Ni2MnFe [P-6m2], superlattice with 1/1 periodicity | GGA-PBEsol (remark: doubtful: a reported test of magnetic order or of stability may not show what is said of it) | magnetization M 0.7 Bohr magnetons per atom
VCo2Sn [Fm-3m] | LDA (VWN) | magnetization M 0.6 Bohr magnetons per atom; vs observed: saturation moment per atom 0.3 μB (L2_1)
Li2VSeS [Cmm2], superlattice with 2/2 periodicity | GGA-PBE | magnetization M 0.5 Bohr magnetons per atom
PrTaTe [P4/nmm] | HSE03 | magnetization M 0.7 Bohr magnetons per atom
FeBr2, sheet, two stacked monolayers, same orientation, bromine above deeper-lying bromine | DFT-LDA | magnetization M 1.3 Bohr magnetons per atom
LaCoNiGe2 [P4/mmm], superlattice with 2/2 periodicity | GGA-PBE (remark: doubtful) | magnetization M 0.1 Bohr magnetons per atom
Mn6Zn2CN [P4/mmm] | GGA-PBE (remark: doubtful) | magnetization M 1.0 Bohr magnetons per atom
Ag4CoCuSn2 [Pm], superlattice with 2/2 periodicity | DFT-LDA | magnetization M 0.1 Bohr magnetons per atom
YFeNi3Pt [P-6m2] | r²SCAN | magnetization M 0.7 Bohr magnetons per atom
CoCu [P4/mmm], superlattice with 1/1 periodicity | GGA-PBEsol | magnetization M 0.9 Bohr magnetons per atom
FeCoSb2PS [Pm], superlattice with 1/1 periodicity | GGA-PBEsol | magnetization M 0.1 Bohr magnetons per atom